Simulation summary

an adlayer of CO on Si-terminated NbSi2(10-12), 1.53 nm² cell by RPBE//rev-vdW-DF2 (remark: not checked against measurements; the surface itself rearranges; at best metastable in rev-vdW-DF2; a forced packing, past saturation) → mean adsorption energy per adsorbate (negative if bound) (13.7 per nm²) -0.01 eV
o-Hf$_{0.5}$Zr$_{0.5}$O$_2$(100)/a-SiO$_2$ heterostructure, Hf atom (bonded to 5 O at 1.94 to 2.32 Å and 1 Zr at 3.38 Å; 1.8 Å from the defect's centre; 1.5 Å into the orthorhombic Hf0.5Zr0.5O2 from the interface) at an O vacancy (charge -2; 1.8 Å into the orthorhombic Hf0.5Zr0.5O2 from the interface) in a stack by HSE06 ΔSCF (remark: atoms' shifts narrowly missed their lab check; one small model of the interface; the alloy is an ordered stand-in; the frozen core made Hf's shifts 21% too large in test molecules) → core-level Hf 4f binding-energy shift (relative to the mean line inside the orthorhombic Hf0.5Zr0.5O2 without the defect) -2.07 eV
isolated Mo adatom on Cu(100) whose top layer contains Co at a fraction of 1/4 by transition-state theory on r2SCAN+rVV10 with PBEsol's prefactor (remark: not checked against measurements; functionals disagree on its spin; the added element's arrangement is assumed; the prefactor is assumed, and may be tenfold off) → rate per path of exchange with a surface atom (25 °C) 0.0038 s⁻¹, rate per path of exchange with a surface atom (100 °C) 4.3 s⁻¹, rate per path of exchange with a surface atom (250 °C) 13000 s⁻¹, rate per path of exchange with a surface atom (400 °C) 1.1e+06 s⁻¹
Y$_3$Os (#62), after r2SCAN structural relaxation, unit cell with c < a < b by LAK + Boltzmann transport with a constant mean free path (remark: the same calculation in r2SCAN missed its lab check) → apparent carrier density from the size of the mean Hall coefficient at 295 K 1.27 ×10²² cm⁻³, Hall mobility at 295 K per nm of mean free path 1.49 cm²/(V s)
rutile-phase TiO$_2$ with 1 substitutional Sn on the Ti sublattice per 8-formula-unit supercell, (001) film biaxially strained by 0%, space group C2/m, indexed on the ideal rutile cell with a ≤ b by DFT (PBEsol) (remark: the same calculation in r2SCAN+rVV10 missed its lab check; r2SCAN+rVV10 missed a lab check of how strain shifts anatase's soft mode; undoped rutile TiO2 comes out much too soft) → soft-mode frequency along a 43 cm-1, soft-mode frequency along b 43 cm-1, soft-mode frequency along c 43 cm-1, soft-mode share of the ionic permittivity along a 0.43, soft-mode share of the ionic permittivity along b 0.43, soft-mode share of the ionic permittivity along c 0.17
clean molybdenum (110) surface, full inhibitor layer of diethyl sulfide (bound by Et2S → C2H5S* + C2H5*), surface cell area 1.54 nm², 2.6 molecules nm⁻² by r2SCAN+rVV10 (remark: this method missed its lab check on layers' densities and losses) → mean reaction energy per molecule -3.48 eV, reaction energy of putting back the most weakly held molecule -3.19 eV
atomistic model 2 of SiO$_2$ on the (001) surface of silicon, model's 3 Si atoms bonded to three Si and one H in the Si in a stack by PBEsol on HSE06 geometries (remark: atoms' shifts narrowly missed their lab check; one small model of the interface; the frozen core made Si's shifts 12% too large in test molecules) → mean initial-state Si 2p binding-energy shift (relative to the mean line inside the Si) -0.28 eV, lowest initial-state Si 2p binding-energy shift (relative to the mean line inside the Si) -0.42 eV, highest initial-state Si 2p binding-energy shift (relative to the mean line inside the Si) -0.21 eV
unsupported (011) nanosheet comprising 8 cationic layers of orthorhombic Pca21-Hf$_{0.5}$Zr$_{0.5}$O$_2$, [001] polar axis, alternating Hf/Zr cation planes, OH⁻ adsorption on the positive face and H⁺ adsorption on the negative face, 3 of each per 75 Å² (1×2) cell by r2SCAN on r2SCAN+rVV10 geometries (remark: not checked against measurements; includes the effect of the field from its faces' net charge; it may have no barrier to the lower form; rough, as the bare film leaves this phase; only metastable) → energy change from the bare film (per pair of charges put on the faces, taking up H2O, negative if favorable) -1.152 eV
dissociation of adsorbed BHCl into adsorbed BH and Cl on Ru(0001) by optB88-vdW//rev-vdW-DF2 (remark: the same calculation in rev-vdW-DF2 missed its lab check) → activation barrier from the adsorbed reactant 0.37 eV
IrO$_2$ on Ir(211) by rev-vdW-DF2 (remark: this method missed its lab check on binding energies) → harmonic free energy of adsorption at 10 Pa (200 °C) -3.93 eV, harmonic free energy of adsorption at 10 Pa (300 °C) -3.64 eV, harmonic free energy of adsorption at 10 Pa (400 °C) -3.35 eV
gaseous P(OH)2, name: dihydroxophosphorus by ωB97X-D3(BJ) → Hirshfeld charge on the P atom 0.17 e, least positive Hirshfeld charge on one hydroxo ligand -0.09 e, most positive Hirshfeld charge on one hydroxo ligand -0.08 e, Hirshfeld spin population on the P atom 0.78, Hirshfeld spin population on each hydroxo ligand 0.11
nitrided SiO$_2$ on the 4H-SiC{0001} faces, O atom (bonded to 2 Si at 1.64 to 1.67 Å with an angle of 122°; 4.5 Å from the defect's centre; 0.9 Å into the amorphous SiO2 from the interface at the Si face (0001) of 4H-SiC) at an O vacancy (charge 0; 3.0 Å into the amorphous SiO2 from the interface at the Si face (0001) of 4H-SiC) in a stack by r2SCAN ΔSCF on HSE06 geometries (remark: atoms' shifts narrowly missed their lab check; one small model of the interface) → core-level O 1s binding-energy shift (relative to the same atom without the defect) -0.02 eV
the reaction MoO2Cl2* → MoO2Cl* + Cl* on Mo/N-terminated β-Mo2N(001) by harmonic transition-state theory on optB88-vdW//rev-vdW-DF2 (remark: the same calculation in rev-vdW-DF2 missed its lab check on barriers; it probably has a faster way to split) → log10 of the forward rate constant in s⁻¹ (200 °C) 9.3, log10 of the forward rate constant in s⁻¹ (300 °C) 9.9, log10 of the forward rate constant in s⁻¹ (400 °C) 10.4, log10 of the backward rate constant in s⁻¹ (300 °C, per site at unit coverages) 12.0, log10 of the reaction probability per collision from the gas (300 °C) 0.0
the aqueous cleavage of the Si-O bond of Si(OH)2F-OSiH3 (a cluster model of SiO2) by H3PO4, 3 further explicit waters, etchant at 1 mol/L, associative path by r2SCAN-D4/SMD//B3LYP-D4 (remark: this method missed its lab check; the change with temperature is unreliable) → log10 of the Eyring rate per bond in s⁻¹ (80 °C, 1 mol/L of etchant) 2.0, log10 of the Eyring rate per bond in s⁻¹ (160 °C, 1 mol/L of etchant) 2.0
hydroxylated monoclinic HfO2(-111), with 2.3 terminal OH and 2.3 bridging OH per nm², band of the bend of CH bonded to two C (mixed with the C-C stretch of CH bonded to two C; the highest in wavenumber of 9 such; one mode per cell) at the reacting site after the step OH* + aniline → NHPh* + H2O, 1.3 nm² cell by DFT (PBEsol) (remark: such values missed their lab check in r2SCAN+rVV10; the product may have lower forms) → harmonic wavenumber 1467 cm-1
gas-phase dissociative ionization e⁻ + GaH2(SiMe3) → GaH(SiMe3)⁺ + H + 2 e⁻ by CCSD(T)//ωB97X-D3(BJ) (remark: not checked against measurements) → thermochemical threshold energy at 0 K 9.22 eV
single Co atom on suspended single-layer 1T-PtSe$_2$ with one V_Se in the top face by rev-vdW-DF2 on r2SCAN+rVV10 geometries (remark: the same calculation in r2SCAN+rVV10 missed its lab check) → binding energy (at its deepest site, against the free atom, positive if bound) 4.25 eV, energy relative to the free atom (at the transition state for passing through) -2.31 eV, energy relative to an adatom on the pristine sheet (at its deepest site) -1.93 eV, energy relative to an adatom on the pristine sheet (at the transition state for passing through) 0.01 eV
amorphous TiO2 with 4.1 OH per nm², reaction O-H* + MoO2(acac)2 → O-MoO2(acac)* + Hacac (MoO2(acac)2 = bis(acetylacetonato)dioxomolybdenum), 1.46 nm² cell, gas at 10 Pa by transition-state theory on ωB97M-V//r2SCAN+rVV10 (remark: r2SCAN+rVV10 missed its lab check on sticking probabilities; a lower path may exist; a lower, reacted state exists; one patch of a glass that a learned potential made; the saddle may be that of another motion; with estimated vibrations) → log10 of the net rate per site in s⁻¹, ignoring competing reactions (150 °C) 2.6, log10 of the net rate per site in s⁻¹, ignoring competing reactions (250 °C) 3.5, log10 of the net rate per site in s⁻¹, ignoring competing reactions (350 °C) 2.4, log10 of the net rate per site in s⁻¹, ignoring competing reactions (450 °C) 1.6
elemental silicon, S on a lattice site (S$_{Si}$), spin state with total moment 0 μB for defect charge +2 and 1 μB for defect charge +1 by HISS (remark: this method missed its lab check) → transition level above valence band (+2/+1) 0.80 eV, transition level below conduction band (+2/+1) 0.62 eV; vs measured: Si (Fd-3m): defect level below the conduction band = 613.5 meV (for S, double donor, singly ionised centre (+/2+), isolated, ground state 1s(A1)), defect level below the conduction band = 0.59 eV (for S, double donor, +/2+ transition, substitutional)
zincblende Si$_{0.5}$Ge$_{0.5}$, C at an interstitial site (C$_{i}$), an ordered alloy, charge +1, spin 1/2, about C2v symmetry, nucleus: Ge with 4 Si at 2.38 to 2.40 Å, 3.33 Å from the atom with the most spin, mean of 4 alike by hybrid DFT (HSE06) (remark: sensitive to the k-mesh; rough, as it's sensitive to the k-mesh; the isotropic part lacks core polarization) → isotropic ⁷³Ge hyperfine coupling a -12.0 MHz, axial ⁷³Ge hyperfine coupling b (A∥ = a + 2b) -2.38 MHz
Te-doped Si (Fd-3m, 9.2×10²⁰ cm⁻³, 1.85 at.% substitutional Te), neutral dopants in a periodic supercell, undoped r2SCAN lattice parameters, without SOC by DFT (r2SCAN) (remark: not checked against measurements) → shift on doping of the lowest level into which the conduction band edge splits -0.162 eV, spectral weight of the lowest level into which the conduction band edge splits 87 %, shift on doping of the second-lowest level into which the conduction band edge splits 0.171 eV, spectral weight of the second-lowest level into which the conduction band edge splits 8 %
hydroxylated m-ZrO$_2$($\bar{1}$11), bridging OH coverage 4.5 nm⁻², reaction [C2H5O]* + MoO2Cl2 → Cl* + [C2H5O]MoO2Cl at a full inhibitor layer of ethanol (bound by EtOH + OH* → C2H5O* + H2O; 4.5 per nm²), in-plane cell area 1.33 nm², pressure of the gas 10 Pa by transition-state theory on HSE06-D3(BJ)//r2SCAN+rVV10 (remark: not checked against measurements; no saddle was found; the products lie above the transition state; with estimated vibrations) → log10 of the reaction probability per collision (400 °C) 0.0
the gas-phase reaction SiF2(CH3)2 → SiF2CH2 + CH4 by ωB97M(2)//PBE0-D3(BJ) (remark: the same calculation in ωB97M-V missed its lab check on main-group barriers) → activation enthalpy at 298 K (one step) 391.8 kJ/mol
dissociative ionization of gas-phase ZnFI by electron impact to give ZnF⁺ + I + 2e⁻ by ωB97M-V//ωB97X-D3(BJ) (remark: not checked against measurements) → thermochemical threshold energy at 0 K 12.57 eV